Simulation summary

Q: What does PET-OMAD-S (machine-learned potential) give for Zr2V2MoIr in Cmcm?
A: The volume is 16.4 Å³ per atom.

Q: What does DFT-r2SCAN give for a neutral Ag monovacancy (next to 5 Ag, 1 Ru and 8 Sc) in tetragonal Sc4RuAg3 in P4/mmm (calculated in a cell of 32 atoms)?
A: The mean outward shift of the defect site's first shell of neighbours is -0.021 Å and the largest shift of a host atom is 0.051 Å.

Task: estimate the DFT-r2SCAN result for a neutral Ir monovacancy in tetragonal SrIr2Si2 in I4/mmm (calculated in a cell of 25 atoms).
Answer: mean outward shift of the defect site's first shell of neighbours -0.164 Å and largest shift of a host atom 0.208 Å

Task: estimate the optPBE-vdW result for Rh5Ni2 in I4/mmm.
Answer: density of states within about 0.4 eV of the Fermi level 1.581 states/eV per atom, spin polarisation near the Fermi level -5.36 % and largest spin moment on one atom 0.245 μB

Q: What does PET-OMAD-S+D3(BJ) (machine-learned potential) give for monoclinic In2Al5GaTe4S4 in Cm?
A: The volume is 24.8 Å³ per atom.

Task: estimate the BEEF-vdW result for Al at the Zn position in cubic VMnRuZn in F-43m (1 of 8 replaced) (remark: doubtful: it includes the strain energy of another functional's geometry).
Answer: substitution energy -1.18 eV

Q: What does DFT-r2SCAN give for the (010) facet of orthorhombic MgZn3O4 in Cmcm (t_film = 7.8 Å)?
A: The electron affinity is 4.44 eV.

Q: What does rev-vdW-DF2 give for hexagonal Sc5Ge3 in P6_3/mcm?
A: The density of states within about 0.4 eV of the Fermi level is 0.685 states/eV per atom.

Task: estimate the SCAN+rVV10 result for tetragonal Fe4Pt2Pd2GaSi2Ge in I4mm.
Answer: net magnetic moment 0.75 μB per atom

Q: What does DFT-r2SCAN give for CaMgNi2In4 in Amm2?
A: The lattice constant a is 7.539 Å, the lattice constant b is 4.255 Å and the lattice constant c is 10.06 Å.

Task: estimate the DFT (LDA) result for the (11-20) surface of RbMgIrCl6 in P312 (12.5 Å film) (remark: doubtful: it includes the strain energy of another functional's geometry).
Answer: surface energy 0.49 J/m²

Task: estimate the DFT-r2SCAN result for Mg substituting for In in Cu3In in P63/mmc (1 in 6).
Answer: lattice constant a 5.426 Å, lattice constant c 4.308 Å, mean distance from the doped site to its 12 nearest neighbours 2.691 Å and change in volume per atom -0.957 %